{"compound": "near-interface H interstitial in the nitrided SiO₂/4H-SiC(112̄0) stack", "system": "1.4 Å deep in the amorphous SiO₂ measured from interface #1, number of bonds: 1 to N for charge +1 e, 1 to Si for charge -1 e", "method": "TASK", "remark": "one site in one model; a metastable level in HSE06; the H stays a proton, with its electrons on the stack's own atoms; the same calculation in HSE06 missed its lab check", "0/-1 trap level above the valence band edge of 4H-SiC [eV]": 0.99}